DFT results

[r2SCAN+rVV10] polar orthorhombic (Pca21) HfO2 with Ti on 6.25% of the cation sites, clamped to the polar phase's (001) plane at -3% biaxial strain, in its own lowest orientation, one quasi-random Hf30Ti2O64 cell: mean Bader charge on Ti atoms = 2.36 e, mean Bader charge on Hf atoms = 2.73 e, mean Bader charge on O atoms = -1.35 e
[r2SCAN+rVV10] polar Pca2₁ phase of ZrO2 with 6.25 cat.% Ti, (111) film at +3% biaxial strain, one quasi-random Zr30Ti2O64 cell (remark: the polar phase is strongly distorted): mean Bader charge on Ti atoms = 2.36 e, mean Bader charge on Zr atoms = 2.69 e, mean Bader charge on O atoms = -1.34 e
[r2SCAN+rVV10] titanium-doped tetragonal-phase Hf0.5Zr0.5O2 (P42/nmc), doping level 6.25% of cation sites, clamped to the polar phase's (111) plane at -2% biaxial strain, in its own lowest orientation, one quasi-random Hf15Zr15Ti2O64 cell (remark: the tetragonal cell is distorted, and is tetragonal only on average): mean Bader charge on Ti atoms = 2.33 e, mean Bader charge on Hf atoms = 2.73 e, mean Bader charge on Zr atoms = 2.69 e, mean Bader charge on O atoms = -1.34 e
[r2SCAN+rVV10] polar Pca2₁ phase of ZrO2 with 12.5 cat.% Ti, (111) film at -2% biaxial strain, one quasi-random Zr28Ti4O64 cell: mean Bader charge on Ti atoms = 2.35 e, mean Bader charge on Zr atoms = 2.68 e, mean Bader charge on O atoms = -1.32 e